Simulation summary

With r2SCAN on HSE06 geometries, we obtain for Zr on Si's site next to interstitial O in alpha-quartz SiO2 (P3221) (charge +1, spin 1/2, about C1 symmetry, nucleus: Zr with 6 O at 1.89 to 2.52 Å, part of the defect, 2.32 Å from the atom with the most spin) (remark: the isotropic part is numerically unsure by about 3 MHz; the isotropic part lacks core polarization; in a test radical the isotropic part was over 25% off the all-electron value) an isotropic hyperfine parameter a for zirconium-91 of 3.46 MHz.
Calculations on La on Zr's site next to Ti on Zr's site in monoclinic ZrO2 (P21/c) (charge 0, spin 1/2, about C1 symmetry, nucleus: Zr with 7 O at 2.01 to 2.35 Å, 2.16 Å from the atom with the most spin) with r2SCAN on HSE06 geometries (remark: a lower, rearranged state exists; the isotropic part is numerically unsure by about 3 MHz; the isotropic part lacks core polarization; in a test radical the isotropic part was over 25% off the all-electron value) yield an isotropic hyperfine parameter a for zirconium-91 of 7.45 MHz.